First-principles data

| compound | space group | functional | volume [Å³ per atom] |
|---|---|---|---|
| trigonal RbScPuCl6 | P-31c | r2SCAN+U | 33 |
| triclinic Co13Ir2 | P-1 | r2SCAN meta-GGA | 11 |
| hexagonal Y2Fe3Rh | P63/mmc | r2SCAN meta-GGA | 17 |
| hexagonal FrHgAs | P63/mmc | r2SCAN+rVV10 | 35 |
| orthorhombic Mg2Rh | Cmcm | r2SCAN meta-GGA | 16 |
| orthorhombic NbPtSe5 | Cmcm | r2SCAN+rVV10 | 23 |
| monoclinic YInI6 | C2 | r2SCAN+rVV10 | 41 |
| hexagonal CaMg14Ti | P-6m2 | r2SCAN meta-GGA | 23 |
| NaMnInCl4 | P21/m | r2SCAN+U+rVV10 | 27 |
| cubic Tb4CoCd | F-43m | r2SCAN meta-GGA | 25 |
| LiNpO2(AsO4) | P-1 | r2SCAN meta-GGA | 14 |
| orthorhombic MgGa4S7 | Pmn21 | r2SCAN meta-GGA | 24 |